triclinic Y3Sb (space group P1) was studied in DFT-LDA, where its density of states within about 0.4 eV of the Fermi level equals 1.368 states/eV per atom.